Calculated properties

yttrium ruthenate pyrochlore, Sn_Y, 1 in 8 | PBEsol (remark: doubtful: the cells may be in different spin or electronic states, so their differences needn't come from the stated change) | N(E) within ~0.4 eV of EF 0.653 states/eV per atom | spin polarization near the Fermi level -7.55 % | total spin magnetic moment of the cell 1.455 Bohr magnetons | largest on-site spin moment 0.923 Bohr magnetons
Pd1 Si2 Ti2 [P4/mbm], v_Si^×, 30-atom cell | PBEsol | N(E) within ~0.4 eV of EF 0.680 states/eV per atom
Ag1 Au3 [Cmmm], Cu_Ag, 1 in 8 | GAM | N(E) within ~0.4 eV of EF 0.263 states/eV per atom
Mo3 Ta1 W8 [C2/m] | r2SCAN+SOC | N(E) within ~0.4 eV of EF 0.423 states/eV per atom
Ag3 Al4 Ca2 Mg1 [P-4m2], Al_Ag^× (5-fold site), 30-atom cell | PBEsol | N(E) within ~0.4 eV of EF 0.462 states/eV per atom
As2 Hf6 Pd1 [P31m], Y_Hf (4-fold site), 1 in 18 | rev-vdW-DF2 | N(E) within ~0.4 eV of EF 0.636 states/eV per atom
ZnCrNiO4 [Imma], N substituting for O (next to 1 Cr, 2 Ni and 1 Zn), 1 in 16 | HSE06 | N(E) within ~0.4 eV of EF 0.013 states/eV per atom | total spin magnetic moment of the cell 15 Bohr magnetons | largest on-site spin moment 2.570 Bohr magnetons
Ga4 Pt1 Sr2 Zn3 [P-4m2], Pt_Zn^× (5-fold site), 30-atom cell | r²SCAN | N(E) within ~0.4 eV of EF 0.405 states/eV per atom
orthorhombic La2CoO4 [Cmce], v_Co^×, 28-atom cell | BEEF-vdW | N(E) within ~0.4 eV of EF 0.292 states/eV per atom | spin polarization near the Fermi level -71.35 % | total spin magnetic moment of the cell 7 Bohr magnetons | largest on-site spin moment 2.455 Bohr magnetons
Mo1 Se8 Ta1 W2 [Cm] | rVV10 | N(E) within ~0.4 eV of EF 0.312 states/eV per atom
Al1 Nb2 Sb3 [P-4m2], Sb_i^×, 24-atom cell | OFR2 | N(E) within ~0.4 eV of EF 0.382 states/eV per atom
Ag1 In2 Mg9 [P4/mmm] | AM05 | N(E) within ~0.4 eV of EF 0.414 states/eV per atom
Al3 Ir1 [P6_3/mmc], Co_Al (11-fold site), 16.7% Co | r2SCAN+rVV10 | N(E) within ~0.4 eV of EF 0.494 states/eV per atom
As1 Ca2 Rh2 [P-1], Bi_As, 1 in 6 | OFR2 | N(E) within ~0.4 eV of EF 0.395 states/eV per atom
Ga1 Ru3 Ti2 [P4/mmm], v_Ti^×, 24-atom cell | HSE06 | N(E) within ~0.4 eV of EF 0.437 states/eV per atom
Ag1 Mn2 Se4 Sn1 [I-42m] | r²SCAN | N(E) within ~0.4 eV of EF 0.275 states/eV per atom | spin polarization near the Fermi level 2.78 % | largest on-site spin moment 4.404 Bohr magnetons
Mg1 Ni2 O4 [C2/m] | LDA | N(E) within ~0.4 eV of EF 0.528 states/eV per atom | spin polarization near the Fermi level 56.72 % | largest on-site spin moment 0.768 Bohr magnetons
Ag1 Au4 Mg2 Zn1 [P4/mmm], Ag_Au^×, 32-atom cell | GAM | N(E) within ~0.4 eV of EF 0.272 states/eV per atom
Cu3 Pt2 [Pm], Cu_Pt^× (site 1 of 4), 30-atom cell | r2SCAN+SOC | N(E) within ~0.4 eV of EF 0.494 states/eV per atom
Ag1 Se3 Sn2 Te1 [R-3m], Ar_i^×, 28-atom cell | r²SCAN (remark: doubtful: a reported test of magnetic order or of stability may not show what is said of it) | N(E) within ~0.4 eV of EF 0.274 states/eV per atom
Cr1 N4 Ti3 [Pmmm], v_Ti^× (site 2 of 2), 32-atom cell | r²SCAN | N(E) within ~0.4 eV of EF 0.356 states/eV per atom | spin polarization near the Fermi level -8.98 % | total spin magnetic moment of the cell 9.41 Bohr magnetons | largest on-site spin moment 2.349 Bohr magnetons
Hf1 S3 Sn1 Te1 [P3m1], As_S (site 2 of 3), 1 in 12 | r2SCAN+D3(BJ) | N(E) within ~0.4 eV of EF 0.214 states/eV per atom
B11 TiAu | r²SCAN | N(E) within ~0.4 eV of EF 0.529 states/eV per atom
Ta9Zn2Pd25 [Cm], close pair | r²SCAN | N(E) within ~0.4 eV of EF 0.428 states/eV per atom | pair interaction energy (negative = attractive) 0.455 eV
As1 Cu3 S4 [I-42m], Ni_As, 1 in 5 | r²SCAN | N(E) within ~0.4 eV of EF 0.318 states/eV per atom
Ba2 Pd9 Sr1 [C2/m], v_Ba^×, 36-atom cell | HISS (remark: doubtful: the average over energy may be far from the value at the Fermi level itself, and can even change the other way) | N(E) within ~0.4 eV of EF 0.581 states/eV per atom
Hf2 O1 S5 Zr2 [Cm] | r²SCAN | N(E) within ~0.4 eV of EF 0.368 states/eV per atom
Ge1 Pt1 Zr1 [P6_3mc], Al_Ge, 1 in 12 | HSE06 | N(E) within ~0.4 eV of EF 0.096 states/eV per atom
Ir1 K2 O4 [C2/m] | PBEsol | N(E) within ~0.4 eV of EF 0.485 states/eV per atom | spin polarization near the Fermi level 46.46 %
Mg5PdZn2 [Fmmm] | r²SCAN | N(E) within ~0.4 eV of EF 0.292 states/eV per atom
Co2 Ga1 Y2 [C2/c] | r²SCAN | N(E) within ~0.4 eV of EF 0.761 states/eV per atom | spin polarization near the Fermi level -21.62 % | Hill-averaged shear modulus GH 38.20 GPa | aggregate Young's modulus Y (VRH) 100.4 GPa | largest on-site spin moment 0.831 Bohr magnetons | Poisson's ratio (Voigt–Reuss–Hill average) 0.314
Br1 Cl5 Hf2 K2 [Amm2] | PBEsol (remark: doubtful) | N(E) within ~0.4 eV of EF 0.350 states/eV per atom